Q: What does CCSD(T)//PBE0-D3(BJ) give for the gas-phase reaction [ZnCl(OAc)]2 → 2 ZnCl(OAc) (remark: not checked against measurements)?
A: The ΔH_diss(298 K) is 115.1 kJ mol⁻¹.

Task: estimate the ωB97M-V/C-PCM//B3LYP-D4 result for the cleavage of the Si-N bond in Si(NH₂)₂F-NHSiH₃ (a Si3N4 model cluster) by aqueous F⁻ (4 further explicit waters, etchant at 1 mol/L, associative path) (remark: this method missed its lab check; the change with temperature is unreliable; probably overstates the barrier, as another protonated group would leave first; ωB97M-V's Si-N barriers are far below those from measured etch rates).
Answer: base-10 logarithm of the per-bond Eyring rate in s⁻¹ at 80 °C and an etchant concentration of 1 mol L⁻¹ 1.1

Q: What does DFT (PBEsol) give for the band of the antisymmetric stretch of H bonded to two Ga (mixed with the symmetric stretch of H bonded to two Ga; one mode per cell) at the reacting site after the step H2(g) → H* + H* (at an adatom and the nearest rest atom (bare Ga and bare Ga)) on clean GaN(0001)-2×2 with Ga adatoms (1.0 nm² cell) (remark: the product may have lower forms)?
A: The harmonic vibrational frequency is 1324 1/cm.

Task: estimate the r2SCAN-D4//ωB97X-D3(BJ) result for gaseous AlH3(NEtMe2) (name: (ethyldimethylamine)trihydridoaluminium (DMEAA)) (remark: not checked against measurements).
Answer: VIE 9.27 eV and adiabatic ionization energy (AIE) 8.24 eV

Q: What does rev-vdW-DF2 give for an ordered monolayer of the phosphonic acid C11H23O3P (R-PO(OH)2 → RPO3H* + ½ H2, R = undec-10-enyl) on clean cobalt (0001) surface (3.17 molecules per nm², 1 per cell) (remark: this kind of calculation missed its lab check; such tilts were far too large)?
A: The inclination of the molecular tails to the surface normal is 58 °.

Q: What does DFT (r2SCAN) give for Y_Nb in B-Nb₂O₅ (C2/c, No. 15)?
A: The unpaired-electron count n_unp at a net charge of -1 is 1 and the unpaired-electron count n_unp at a net charge of -2 is 0.0.

Task: estimate the DD-PBE0 result for a-Ga₂O₃ with interstitial H (remark: a learned potential made the glass; the activation energy is too high, to judge by measurements).
Answer: standard deviation across samples of the long-range diffusion barrier starting from the lowest-energy site, charge +1 0.14 eV

Task: estimate the PBEsol on r2SCAN geometries result for Ni diffusion via vacancies in trigonal Ta₂C (P-3m1, No. 164) (on Ta's site, paired with a vacancy of Ta) (remark: the same calculation in r2SCAN missed its lab check).
Answer: diffusion activation energy at constant vacancy concentration 2.43 eV